HfSn3S6Se2 [Pm] / r²SCAN+D3(BJ) / lattice constant a: 6.428 Å / lattice constant b: 3.687 Å / lattice constant c: 12.13 Å
D024 Pt3Ti [P63/mmc, No. 194], substitutional bismuth impurity at the titanium site (Bi_Ti) (site 2 of 2), 1 of 12 replaced / optB88-vdW / density of states within about 0.4 eV of the Fermi level: 0.613 states/eV per atom